DFT results

- gaseous SbMe2(SMe), name: (methanethiolato)dimethylantimony: B2GP-PLYP-D3(BJ)//ωB97X-D3(BJ) (remark: not checked against measurements) vertical ionization energy 8.38 eV, adiabatic ionization energy 7.84 eV, adiabatic electron affinity 0.02 eV, anion vertical detachment energy 0.73 eV
- gaseous TiCl3(OPh), name: trichloro(phenoxo)titanium: PBE0-D3(BJ)//ωB97X-D3(BJ) (remark: not checked against measurements) vertical ionization energy 8.96 eV, adiabatic ionization energy 8.49 eV, vertical electron affinity 1.81 eV, adiabatic electron affinity 2.47 eV, anion vertical detachment energy 2.99 eV
- gaseous HfCl2Br2, name: dibromodichlorohafnium: ωB97M-V//ωB97X-D3(BJ) (remark: not checked against measurements) vertical ionization energy 11.05 eV, adiabatic ionization energy 10.55 eV, vertical electron affinity 0.80 eV, adiabatic electron affinity 1.28 eV, anion vertical detachment energy 2.30 eV
- gaseous MgI(NH2), name: amidoiodomagnesium: PBE0-D3(BJ)//ωB97X-D3(BJ) (remark: not checked against measurements) vertical ionization energy 8.74 eV, adiabatic ionization energy 8.68 eV, vertical electron affinity 0.29 eV, adiabatic electron affinity 0.87 eV, anion vertical detachment energy 1.56 eV
- gaseous TeO2Cl2, name: dichlorodioxotellurium: ωB97M-V//ωB97X-D3(BJ) (remark: not checked against measurements) vertical ionization energy 11.71 eV, adiabatic ionization energy 11.05 eV, vertical electron affinity 2.25 eV, anion vertical detachment energy 5.37 eV
- gaseous TaCl4(OtBu), name: (tert-butoxo)tetrachlorotantalum: PBE0-D3(BJ)//ωB97X-D3(BJ) (remark: not checked against measurements) vertical ionization energy 10.08 eV, adiabatic ionization energy 9.39 eV, vertical electron affinity 1.67 eV, adiabatic electron affinity 1.94 eV, anion vertical detachment energy 2.27 eV
- gaseous GeCl3(OEt), name: trichloro(ethoxy)germane: B2GP-PLYP-D3(BJ)//ωB97X-D3(BJ) (remark: not checked against measurements) vertical ionization energy 11.06 eV, vertical electron affinity 0.10 eV, adiabatic electron affinity 1.53 eV, anion vertical detachment energy 3.25 eV
- gaseous HfBr(NMe2), name: bromo(dimethylamido)hafnium: CCSD(T)//ωB97X-D3(BJ) (remark: not checked against measurements; the spin-orbit correction may lower a closed shell slightly too much) vertical ionization energy 6.93 eV, adiabatic ionization energy 6.68 eV, vertical electron affinity 0.45 eV, adiabatic electron affinity 0.64 eV
- gaseous HfH(NMe2)3, name: tris(dimethylamido)hydridohafnium: r2SCAN-D4//ωB97X-D3(BJ) (remark: not checked against measurements) vertical ionization energy 7.29 eV, adiabatic ionization energy 6.99 eV
- gaseous GeCl3(NEt2), name: trichloro(diethylamino)germane: ωB97M-V//ωB97X-D3(BJ) (remark: not checked against measurements) vertical ionization energy 8.90 eV, adiabatic electron affinity 1.41 eV, anion vertical detachment energy 3.13 eV
- gaseous SbHCl, name: chlorohydridoantimony: PBE0-D3(BJ)//ωB97X-D3(BJ) (remark: not checked against measurements) vertical ionization energy 8.56 eV, adiabatic ionization energy 8.51 eV, vertical electron affinity 1.45 eV, adiabatic electron affinity 1.58 eV, anion vertical detachment energy 1.65 eV
- gaseous NbO2F, name: fluorodioxoniobium: ωB97M-V//ωB97X-D3(BJ) (remark: not checked against measurements) vertical ionization energy 11.15 eV, adiabatic ionization energy 10.75 eV, vertical electron affinity 2.12 eV, adiabatic electron affinity 2.28 eV, anion vertical detachment energy 2.43 eV
- gaseous FeI2(CO), name: carbonyldiiodoiron: B2GP-PLYP-D3(BJ)//ωB97X-D3(BJ) (remark: not checked against measurements) vertical ionization energy 8.98 eV, adiabatic ionization energy (the cation is rearranged) 8.91 eV
- gaseous BeMe2, name: dimethylberyllium: PBE0-D3(BJ)//ωB97X-D3(BJ) (remark: not checked against measurements) vertical ionization energy 10.29 eV, adiabatic ionization energy 9.80 eV
- gaseous SiI(NMe2)3, name: tris(dimethylamino)iodosilane: r2SCAN-D4//ωB97X-D3(BJ) (remark: not checked against measurements) vertical ionization energy 7.46 eV, adiabatic ionization energy 7.14 eV
- gaseous GeH(GeH3), name: (germyl)hydridogermanium: ωB97M-V//ωB97X-D3(BJ) vertical ionization energy 8.70 eV
- gaseous GeH2(PH3), name: dihydrido(phosphine)germanium: ωB97M-V//ωB97X-D3(BJ) (remark: not checked against measurements) vertical ionization energy 8.28 eV, adiabatic ionization energy 7.62 eV, adiabatic electron affinity (the anion is in loosely held pieces) 0.41 eV, anion vertical detachment energy (the anion is in loosely held pieces) 1.10 eV
- gaseous RuEt(CO), name: carbonyl(ethyl)ruthenium: PBE0-D3(BJ)//ωB97X-D3(BJ) (remark: not checked against measurements) vertical ionization energy 7.27 eV, vertical electron affinity 0.66 eV
- gaseous Sn(CH2SiMe3)Cl3, name: trichloro(trimethylsilylmethyl)tin: r2SCAN-D4//ωB97X-D3(BJ) (remark: not checked against measurements) vertical ionization energy 9.68 eV, vertical electron affinity 0.41 eV, adiabatic electron affinity 1.89 eV, anion vertical detachment energy 3.24 eV
- gaseous Ru(OH)4, name: tetrahydroxoruthenium: PBE0-D3(BJ)//ωB97X-D3(BJ) (remark: not checked against measurements) vertical ionization energy 9.00 eV, adiabatic ionization energy 8.52 eV, vertical electron affinity 0.48 eV, adiabatic electron affinity 2.50 eV, anion vertical detachment energy 2.90 eV
- gaseous CH2FCN, name: fluoroacetonitrile: PBE0-D3(BJ)//ωB97X-D3(BJ) vertical ionization energy 12.55 eV, adiabatic ionization energy 12.14 eV
- gaseous MoBr(CO)4, name: bromotetracarbonylmolybdenum: B2GP-PLYP-D3(BJ)//ωB97X-D3(BJ) (remark: not checked against measurements) vertical ionization energy 8.47 eV, vertical electron affinity 3.35 eV, adiabatic electron affinity 3.75 eV, anion vertical detachment energy 4.07 eV
- gaseous SiMe3(NEtMe), name: (ethylmethylamino)trimethylsilane: PBE0-D3(BJ)//ωB97X-D3(BJ) (remark: not checked against measurements) vertical ionization energy 7.68 eV, adiabatic ionization energy 7.26 eV
- gaseous AlH(tBu), name: (tert-butyl)hydridoaluminium: CCSD(T)//ωB97X-D3(BJ) (remark: not checked against measurements) vertical ionization energy 7.04 eV, vertical electron affinity 0.84 eV, adiabatic electron affinity 1.20 eV, anion vertical detachment energy 1.43 eV
- gaseous CrO2(NH2)2, name: diamidodioxochromium: ωB97M-V//ωB97X-D3(BJ) (remark: not checked against measurements; the double hybrid and the other functionals disagree; a structure keeps a stray imaginary mode; spin-contaminated) vertical ionization energy 9.39 eV, adiabatic ionization energy 9.21 eV
- gaseous RuO2F, name: fluorodioxoruthenium: ωB97M-V//ωB97X-D3(BJ) (remark: not checked against measurements; the double hybrid and the other functionals disagree) vertical ionization energy 11.05 eV
- gaseous [AlMe2Cl]2, name: chlorodimethylaluminium dimer: PBE0-D3(BJ)//ωB97X-D3(BJ) vertical ionization energy 9.17 eV, adiabatic ionization energy 8.71 eV
- gaseous SnCl4(PH3), name: tetrachloro(phosphine)tin: ωB97M-V//ωB97X-D3(BJ) (remark: not checked against measurements) vertical ionization energy 10.57 eV, vertical electron affinity 1.19 eV, adiabatic electron affinity 2.46 eV, anion vertical detachment energy 3.49 eV
- gaseous B(NMe2)2, name: bis(dimethylamido)boron: ωB97M-V//ωB97X-D3(BJ) (remark: not checked against measurements) vertical ionization energy 6.40 eV, adiabatic ionization energy 4.81 eV
- gaseous Mo(allyl), name: (allyl)molybdenum: B2GP-PLYP-D3(BJ)//ωB97X-D3(BJ) (remark: not checked against measurements) vertical ionization energy 6.62 eV, adiabatic ionization energy 6.08 eV, vertical electron affinity 0.50 eV
- gaseous AlCl2(SH), name: dichloro(sulfanyl)aluminium: r2SCAN-D4//ωB97X-D3(BJ) (remark: not checked against measurements) vertical ionization energy 10.39 eV, adiabatic ionization energy 9.94 eV, adiabatic electron affinity 1.25 eV, anion vertical detachment energy 2.38 eV
- gaseous CoCl2(NCMe), name: (acetonitrile)dichlorocobalt: PBE0-D3(BJ)//ωB97X-D3(BJ) (remark: not checked against measurements) vertical ionization energy 8.99 eV, adiabatic ionization energy 8.71 eV, vertical electron affinity 1.32 eV, adiabatic electron affinity (the anion is in loosely held pieces) 1.97 eV, anion vertical detachment energy (the anion is in loosely held pieces) 3.06 eV